Computed values

Y8GeSe4S3 (space group R-3m) by r2SCAN → first-neighbor distance r(Y–S) 2.76 Å, first-neighbor distance r(Y–Ge) 2.78 Å, first-neighbor distance r(Y–Se) 2.92 Å
MnGa2O4 (space group C2/m) by HSE06 → calculated E$_g$ (direct) 3.22 eV
Zn$_2$AuY (space group Cmcm) by r2SCAN → stiffness matrix element C$_{11}$ 162 GPa, stiffness matrix element C$_{12}$ 68.0 GPa, stiffness matrix element C$_{13}$ 80.2 GPa, stiffness matrix element C$_{22}$ 161 GPa, stiffness matrix element C$_{23}$ 78.3 GPa, stiffness matrix element C$_{33}$ 106 GPa
KNa2BiBr6 (space group R3) by HSE06 → calculated E$_g$ (direct) 4.58 eV, calculated E$_g$^SOC 3.32 eV, calculated SOC-corrected minimum direct gap 3.32 eV
CoAc$_2$CeO$_6$ (space group P2$_1$/c) by r2SCAN+U shifted to the HSE06 gap → refractive index (589 nm, 14° from c) 2.14, RI at 589 nm (along b) 2.16, refractive index at 589 nm for light polarized at 21° to a 2.17
RbLiGe2Cl6 (space group C2/c) by r2SCAN+rVV10 → mean Bader charge on rubidium atoms 0.88 e, mean Bader charge on lithium atoms 0.91 e, mean Bader charge on germanium atoms 1.14 e, mean Bader charge on chlorine atoms -0.68 e
Al$_8$GaRh$_2$ (space group C2/m) by r2SCAN → optical reflectivity R at 450 nm 62 %, optical reflectivity R at 550 nm 59 %, optical reflectivity R at 633 nm 60 %, optical reflectivity R at 650 nm 60 %
KAlSe$_2$O$_8$ (space group P-3) by r2SCAN shifted to the HSE06 gap → n(E ⊥ c) at 589 nm 1.67, refractive index at 589 nm for light polarized along c 1.66
Ag$_5$PSe$_4$Br$_2$ (space group Amm2) by r2SCAN+rVV10 → electron effective mass m$_e$* along the b direction 0.16 mₑ, conduction-band effective mass along c 0.23 mₑ, m$_e$*[100] 0.24 mₑ
KZrS2 (space group R-3m) by r2SCAN → ħω_p 3.66 eV, rms Fermi velocity ⟨v_F²⟩^(1/2) 5.29 ×10⁵ m/s, ρ·λ 20.0 ×10⁻¹⁶ Ω m², smallest intraband plasma frequency 1.06 eV, maximum plasma frequency 4.42 eV, ρ × λ (best axis) 13.7 ×10⁻¹⁶ Ω m²
C$_{20}$H$_{16}$N$_4$O$_{16}$Yb$_2$ (space group P-1) by r2SCAN+rVV10 → stiffness matrix element C$_{45}$ -1.8 GPa, stiffness matrix element C$_{46}$ -3.2 GPa, stiffness matrix element C$_{56}$ 6.6 GPa
PtCaSr$_2$Ba (space group P4/mmm) by r2SCAN → saturation magnetization 0.016 T, Fermi-level spin polarization -15 %